Calculated properties

| Crystal | Symmetry | System | Functional | Remark | Result |
|---|---|---|---|---|---|
| CaCo₂As₂ | I4/mmm | - | revTPSS | the magnetic order is undecided | net magnetic moment μ 0.26 μB per atom |
| PbTi₃O₇ | P2₁/m | neutral vacant oxygen site (Vac_O) | DFT-r2SCAN | - | total magnetic moment difference (cell with one vacancy minus perfect cell) 0.00 μ_B |